optB86b-vdW predicts that rhombohedral Bi$_3$S$_4$ (R-3m, no. 166) has a D$_{calc}$ of 6.84 g cm⁻³, an energy relative to the most stable decomposition products of 80 meV/atom and a N(E$_F$) of 0.35 per eV per atom. r2SCAN predicts that rhombohedral Ti$_5$C$_4$O (R-3m, no. 166) has a D$_{calc}$ of 4.99 g cm⁻³, an energy relative to the most stable decomposition products of 38 meV/atom, an E$_{coh}$ per atom of 7.04 eV atom⁻¹ and a N(E$_F$) of 0.42 per eV per atom. r2SCAN gives orthorhombic V$_2$F$_7$ (Pbcn, no. 60) a D$_{calc}$ of 3.43 g cm⁻³, an energy relative to the most stable decomposition products of 9 meV/atom and an E$_{coh}$ per atom of 4.90 eV atom⁻¹. r2SCAN gives rock-salt PrN (Fm-3m, no. 225) a D$_{calc}$ of 7.25 g cm⁻³ and an energy relative to the most stable decomposition products of -238 meV/atom. Measurements on PrN (Fm-3m) find a density of 7.49 g/cm³ (cubic, theoretical density). r²SCAN+rVV10 predicts that CuPt-ordered In$_2$SbAs has a D$_{calc}$ of 5.64 g cm⁻³, an energy relative to the most stable decomposition products of 27 meV/atom, an E$_{coh}$ per atom of 3.04 eV atom⁻¹ and a N(E$_F$) of 0.01 per eV per atom. r2SCAN gives La2Ni5C3 (P4/mbm) a D$_{calc}$ of 7.32 g cm⁻³, an energy relative to the most stable decomposition products of -45 meV/atom, an E$_{coh}$ per atom of 5.72 eV atom⁻¹ and a N(E$_F$) of 0.23 per eV per atom. r2SCAN gives hexagonal V$_5$Ge$_3$B (P6$_3$/mcm, no. 193) a D$_{calc}$ of 7.01 g cm⁻³, an energy relative to the most stable decomposition products of 9 meV/atom, an E$_{coh}$ per atom of 5.08 eV atom⁻¹ and a N(E$_F$) of 0.46 per eV per atom. r2SCAN gives tetragonal Hf$_5$VSi$_4$ (P4/m, no. 83) a D$_{calc}$ of 10.15 g cm⁻³, an energy relative to the most stable decomposition products of 30 meV/atom, an E$_{coh}$ per atom of 6.31 eV atom⁻¹ and a N(E$_F$) of 0.39 per eV per atom. r2SCAN gives UNiGe (Pnma) a D$_{calc}$ of 11.41 g cm⁻³, an energy relative to the most stable decomposition products of -61 meV/atom, an E$_{coh}$ per atom of 5.19 eV atom⁻¹ and a N(E$_F$) of 0.67 per eV per atom. r2SCAN gives tetragonal Sc$_8$GaS$_4$ (I4/m, no. 87) a D$_{calc}$ of 3.55 g cm⁻³, an energy relative to the most stable decomposition products of 110 meV/atom, an E$_{coh}$ per atom of 4.94 eV atom⁻¹ and a N(E$_F$) of 0.46 per eV per atom. vdW-DF3-opt2 gives rhombohedral CaBi$_2$Te$_4$ (R-3m, no. 166) a D$_{calc}$ of 6.75 g cm⁻³ and an energy relative to the most stable decomposition products of 24 meV/atom. rev-vdW-DF2 gives α-K$_2$CO$_3$ a D$_{calc}$ of 2.36 g cm⁻³ and an energy relative to the most stable decomposition products of 16 meV/atom. Experimentally, K2CO3 (monoclinic, P21/c) has a density of 2.43 g/cm³ (given as specific gravity). r²SCAN+U gives trigonal BiNiIO$_6$ (P-31c, no. 163) a D$_{calc}$ of 7.01 g cm⁻³ and an energy relative to the most stable decomposition products of -74 meV/atom. r2SCAN gives hexagonal TiNbAlC (P6$_3$mc, no. 186) a D$_{calc}$ of 5.27 g cm⁻³, an energy relative to the most stable decomposition products of 0 meV/atom, an E$_{coh}$ per atom of 6.30 eV atom⁻¹ and a N(E$_F$) of 0.32 per eV per atom. r2SCAN gives hexagonal Ti$_5$Si$_3$ (P6$_3$/mcm, no. 193) a D$_{calc}$ of 4.38 g cm⁻³, an energy relative to the most stable decomposition products of -37 meV/atom, an E$_{coh}$ per atom of 5.48 eV atom⁻¹ and a N(E$_F$) of 0.49 per eV per atom. When it is measured, the density is 4.32 g/cm³ (hexagonal, X-ray density). r2SCAN predicts that orthorhombic NiMnO$_2$(OH) (Cmc2$_1$, no. 36) has a D$_{calc}$ of 4.94 g cm⁻³, an energy relative to the most stable decomposition products of -9 meV/atom and an E$_{coh}$ per atom of 4.66 eV atom⁻¹. r²SCAN+rVV10 predicts that orthorhombic CaB$_2$C$_6$ (Fmm2, no. 42) has a D$_{calc}$ of 2.18 g cm⁻³, an energy relative to the most stable decomposition products of 47 meV/atom and an E$_{coh}$ per atom of 6.99 eV atom⁻¹. r²SCAN+rVV10 predicts that monoclinic Ba$_5$Cd$_2$Sb$_4$O$_2$ (C2/m, no. 12) has a D$_{calc}$ of 6.20 g cm⁻³, an energy relative to the most stable decomposition products of -22 meV/atom and an E$_{coh}$ per atom of 3.92 eV atom⁻¹. r²SCAN+rVV10 predicts that tetragonal Be$_2$TeSe (I-42d, no. 122) has a D$_{calc}$ of 4.73 g cm⁻³, an energy relative to the most stable decomposition products of 27 meV/atom and an E$_{coh}$ per atom of 3.91 eV atom⁻¹. r²SCAN+rVV10 predicts that ScTiSb (P4/nmm) has a D$_{calc}$ of 5.72 g cm⁻³, an energy relative to the most stable decomposition products of -25 meV/atom, an E$_{coh}$ per atom of 4.81 eV atom⁻¹ and a N(E$_F$) of 0.73 per eV per atom. r2SCAN predicts that YZrSb (I4/mmm) has a D$_{calc}$ of 6.58 g cm⁻³, an energy relative to the most stable decomposition products of 15 meV/atom, an E$_{coh}$ per atom of 5.05 eV atom⁻¹ and a N(E$_F$) of 0.94 per eV per atom. r²SCAN+rVV10 gives tetragonal In$_2$TeSe$_4$ (I4/m, no. 87) a D$_{calc}$ of 5.61 g cm⁻³, an energy relative to the most stable decomposition products of -2 meV/atom and an E$_{coh}$ per atom of 3.15 eV atom⁻¹. r2SCAN gives tetragonal Sc$_5$ZrCo$_4$ (P4/mmm, no. 123) a D$_{calc}$ of 5.33 g cm⁻³, an energy relative to the most stable decomposition products of 35 meV/atom, an E$_{coh}$ per atom of 4.70 eV atom⁻¹ and a N(E$_F$) of 0.49 per eV per atom. r²SCAN+rVV10 predicts that tetragonal Y$_4$AgHg$_3$ (I4/mmm, no. 139) has a D$_{calc}$ of 8.97 g cm⁻³, an energy relative to the most stable decomposition products of -1 meV/atom, an E$_{coh}$ per atom of 3.39 eV atom⁻¹ and a N(E$_F$) of 0.64 per eV per atom.